Calculated properties

Be8Al8MoSi7N24 in P1
functional: DFT (r2SCAN)
remark: the magnetic order is undecided
total magnetic moment per atom: 0.04 μ_B/atom

Ti12SnSb3 in Pmmm
functional: DFT (r2SCAN)
total magnetic moment per atom: 0.68 μ_B/atom

AcGaN in #166
functional: DFT (r2SCAN)
total magnetic moment per atom: 0.00 μ_B/atom

BaRh2Si9 in #15
functional: DFT (r2SCAN)
total magnetic moment per atom: 0.00 μ_B/atom

Cu6MoO8 in Pm-3
functional: hybrid DFT (HSE06)
remark: the magnetic order is undecided
total magnetic moment per atom: 0.00 μ_B/atom

Sc4Al2O in I4/mmm
functional: DFT (r2SCAN)
total magnetic moment per atom: 0.00 μ_B/atom

In3Te2Se2 in R-3m
functional: r2SCAN+rVV10
total magnetic moment per atom: 0.00 μ_B/atom

Ag2GaAlO4 in #164
functional: hybrid DFT (HSE06)
total magnetic moment per atom: 0.00 μ_B/atom

Y2MgTe4 in #74
functional: r2SCAN+rVV10
total magnetic moment per atom: 0.00 μ_B/atom

SmAuPb in #194
functional: DFT (r2SCAN)
remark: 4f moments left out
total magnetic moment per atom: 0.00 μ_B/atom

MnIr2 in #139
functional: DFT (r2SCAN)
total magnetic moment per atom: 0.00 μ_B/atom

TaPd in P4/nmm
functional: DFT (PBEsol)
total magnetic moment per atom: 0.00 μ_B/atom

Ag2InGaO4 in #10
functional: r2SCAN+rVV10
total magnetic moment per atom: 0.00 μ_B/atom

Li6ZnGa2 in #166
functional: DFT (r2SCAN)
total magnetic moment per atom: 0.00 μ_B/atom

CaTi2N3 in Immm
functional: revTPSS
total magnetic moment per atom: 0.00 μ_B/atom

Pt7Sn8ReS8 in P1
functional: DFT (r2SCAN)
total magnetic moment per atom: 0.00 μ_B/atom

Ba7Sr8SbO2(O2)15 in #1
functional: r2SCAN0
remark: the magnetic order is undecided
total magnetic moment per atom: 0.02 μ_B/atom

orthorhombic YPdAl
functional: DFT (r2SCAN)
total magnetic moment per atom: 0.00 μ_B/atom

Sc32CuSb31 in #229
functional: DFT (r2SCAN)
total magnetic moment per atom: 0.16 μ_B/atom

HfZrAg2Ga2 in P-6m2
functional: DFT (r2SCAN)
total magnetic moment per atom: 0.00 μ_B/atom

MgHf2Ni9 in R-3m
functional: DFT (r2SCAN)
total magnetic moment per atom: 0.11 μ_B/atom

CuBe2GaS4 in #121
functional: PBE0
total magnetic moment per atom: 0.00 μ_B/atom

SrAu5Hg in #119
functional: DFT (r2SCAN)
total magnetic moment per atom: 0.00 μ_B/atom

MgZnSeS in #156
functional: r2SCANh
total magnetic moment per atom: 0.00 μ_B/atom